[HSE06 hybrid DFT] ScZrCu6 [P4/mmm] (remark: doubtful: it includes the strain energy of another functional's geometry): heat of formation = 0.10 eV atom⁻¹